First-principles data

DFT-PBEsol gives orthorhombic BaPbSr2Hf2S8 (Amm2) a formation energy of -1.64 eV/atom.

hybrid DFT (HSE06) gives the (1 0 0) facet of tetragonal FeCo5Zn2 (I4/mmm) (5.9 Å thick film) (remark: doubtful: the cells may be in different spin or electronic states, so their differences needn't come from the stated change) a density of states within about 0.2 eV of the Fermi level of 0.225 states/eV per atom, a spin polarisation near the Fermi level of 34.40 % and a largest spin moment on one atom of 3.309 μB.